First-principles data

r2SCAN predicts that Li2W2O7 (lithium ditungstate) [P-1] has an electron band mass of 8.60 m_0.